First-principles data

HfZrN2Br2, sheet by PBE => electron affinity 4.3 eV
germanium selenide (GeSe), 2D sheet by HSE06@PBE => electron affinity 3.1 eV